Calculated properties

Q: What does r2SCAN meta-GGA give for an In atom (bonded to 5 O; 3.78 Å from the defect) at an O vacancy (charge +2; the missing O was bonded to 2 In and 2 Zn; nearest metals In at 2.4 Å, Zn at 2.4 Å, In at 2.4 Å, Zn at 2.5 Å and Zn at 3.2 Å) in amorphous InGaZnO<sub>4</sub> quenched at 270 K/ps (remark: such values missed their lab check, which had only other elements; a learned potential made the glass)?
A: The quadrupole coupling C_Q of ¹¹⁵In is 335 MHz and the field-gradient asymmetry η is 0.53.

Q: What does DFT (PBEsol) give for the band of the Ru-C stretch of CH bonded to two C and Ru (mixed with the skeletal bend at CH bonded to two C and Ru; the higher in wavenumber of 2 such; one mode per cell) at the reacting site after the step aniline → NHPh* + H* (aniline dissociates at a bond to H) on bare Ru(0001) surface (1.0 nm² cell) (remark: the product may have lower forms)?
A: The mean length of the stretching bonds is 2.124 Å.

Task: estimate the r²SCAN + defect scattering theory result for Ag on Ir's site in Ir in Fm-3m.
Answer: residual resistivity in the dilute limit 3.33 μΩ cm per at.%

Task: estimate the DFT (PBEsol) result for Zr substituting for Al at the Σ5 (310)[001] symmetric tilt grain boundary in NiAl with the CsCl structure (one solute atom per 0.78 nm²) (remark: not checked against measurements).
Answer: Rice-Wang change in the work of separation per solute atom (negative if embrittling) (solute left where the cleavage finds it) 0.31 eV

Q: What does RPBE//rev-vdW-DF2 give for the reaction Al(Me-amd)I2* → AlI2* + Me-amd* on Al/Co-terminated CoAl(110) (Me-amd: N,N'-dimethylacetamidinate) (remark: close to its periodic image, so may depend on the cell's size; only an estimate, as no saddle converged; further bonds break past the saddle)?
A: The energy of the transition state relative to the gas-phase reactant is 1.54 eV.

Q: What does LAK on r²SCAN geometries give for an O atom (bonded to 3 In and 1 Zn; 3.45 Å from the defect) at interstitial H (charge +1; as a hydroxyl; nearest metals Zn at 2.4 Å, In at 2.5 Å, Ga at 2.6 Å, Ga at 2.9 Å and In at 2.9 Å) in amorphous InGaZnO_x (In/Ga/Zn molar ratio 3/1/2) (remark: such values missed their lab check; a learned potential made the glass; includes a lasting rearrangement of the glass)?
A: The quadrupole coupling C_Q of ¹⁷O is -2.35 MHz.

Task: estimate the CCSD(T)//ωB97X-D3(BJ) result for gaseous TiFCl (name: chlorofluorotitanium) (remark: not checked against measurements).
Answer: adiabatic ionization energy 7.97 eV

Q: What does r²SCAN+rVV10 give for BCl3 adsorbed on a free monolayer of h-BN (coverage 0.74 per nm², intact) (remark: not checked against measurements)?
A: The adsorption energy (negative if bound) is -0.36 eV.

Q: What does r2SCAN meta-GGA give for a Ga atom (bonded to 5 O; 2.94 Å from the defect) at interstitial H (charge -1; as a hydroxyl; nearest metals Ga at 2.4 Å, Zn at 2.4 Å, Zn at 2.6 Å, Zn at 2.7 Å and Zn at 2.9 Å) in amorphous In-Ga-Zn oxide (In:Ga:Zn = 2:1:2) (remark: such values missed their lab check; a learned potential made the glass; metals trap two of the electrons, and in HSE06 such forms are almost never as stable as charge +1; includes a lasting rearrangement of the glass)?
A: The quadrupole coupling C_Q of ⁷¹Ga is -12.7 MHz and the field-gradient asymmetry η is 0.58.

Task: estimate the r²SCAN+rVV10 result for CO on an a-HfO<sub>2</sub> slab with a surface density of 6.7 F per nm² (coverage 0.84 per nm², intact) (remark: one small patch, and a learned potential made the glass; the surface is metastable, as it has a lower form).
Answer: deformation energy of the surface 0.10 eV, deformation energy of the adsorbate 0.00 eV, interaction energy of the deformed adsorbate and surface -0.73 eV, nonlocal dispersion term of the adsorption energy -0.10 eV, zero-point energy change on adsorption 0.06 eV and highest harmonic wavenumber of the adsorbate 2263 cm-1

Task: estimate the HSE06 hybrid DFT result for Zr on W's site beside O on Se's site in free-standing monolayer 2H-WSe2 (remark: the spin is unsure; may be a broken-symmetry spin state; such sites, shapes and spins missed their lab check).
Answer: net spin moment (charge 0) 0.0 μB

Task: estimate the r2SCAN meta-GGA result for an In atom (bonded to 5 O at 2.08 to 2.21 Å) in amorphous ternary oxide containing indium and gallium in a mole ratio of 1 to 2 (defect-free, quenched sample 2) (remark: such values missed their lab check, which had only other elements; a learned potential made the glass; the sign means little, as η is near 1).
Answer: quadrupole coupling C_Q of ¹¹⁵In -194 MHz and field-gradient asymmetry η 0.96

Q: What does DLPNO-CCSD(T)/CBS//B3LYP-D4 plus ωB97M-V/SMD solvation with no outer waters give for the aqueous conversion of [Au(H<sub>2</sub>O)<sub>2</sub>]⁺ and C<sub>2</sub>H<sub>3</sub>N<sub>3</sub> into [Au(C<sub>2</sub>H<sub>3</sub>N<sub>3</sub>)(H<sub>2</sub>O)]⁺ and H<sub>2</sub>O (ligand, in any protonation state: 1,2,4-triazole) (remark: the same calculation in ωB97M-V/SMD missed its lab check; the method's mean absolute error on like measurements is 9.5 log units)?
A: The log10 of the binding constant at 25 °C is 11.8.

Task: estimate the DFT-LDA result for polar orthorhombic (Pca21) Hf0.5Zr0.5O2 with Ca on 6.25% of the cation sites and W on 6.25% of the cation sites (stress-free, one quasi-random Hf14Zr14Ca2W2O64 cell, uniform polarization reversal through the tetragonal structure) (remark: not checked against measurements).
Answer: switching barrier 37.1 meV per formula unit, energy of the reversed state relative to the start, with the dopants left in place -8.8 meV per formula unit and spontaneous polarization (half the charge switched along c) 55.7 μC/cm²

Task: estimate the HSE06 hybrid DFT result for Y5Ge3C in P63/mcm (r2SCAN structure).
Answer: ballistic conductance per area (across the (0001) plane) 0.364 ×10¹⁵ S/m², ballistic conductance per area (across the (10-10) plane) 0.132 ×10¹⁵ S/m², ballistic conductance per area (across the (11-20) plane) 0.132 ×10¹⁵ S/m² and ballistic conductance per area (across the (10-11) plane) 0.293 ×10¹⁵ S/m²

Q: What does HSE06 hybrid DFT give for Se<sub>O</sub> in orthorhombic ZrO<sub>2</sub> in No. 29 (on the 4a site with 3 Zr + 1 O neighbours at a mean 2.23 Å) (remark: the host's gap may be too narrow)?
A: The transition level above valence band (+4/+2) is 1.44 eV, the transition level below conduction band (+4/+2) is 4.09 eV, the transition level above valence band (+2/0) is 2.17 eV and the transition level below conduction band (+2/0) is 3.36 eV.